DFT results

HISS + transition-state theory with a kT/h prefactor run on a Si dangling bond (backed by three Si) near the interface of HfSiO4 on Si(001), 0.6 Å into the Si from interface 1, the upper (001) face of Si against HfSiO4, total charge +1, reaction: Si-H + H on an anion → bare Si + H2 (remark: one path at one site in one model; the H2 is bound to the site; the same calculation in HSE06 missed its lab check) finished: log10 of the zero-point-corrected reverse rate per second (at 125 °C) = 10.4, log10 of the zero-point-corrected reverse rate per second (at 400 °C) = 11.6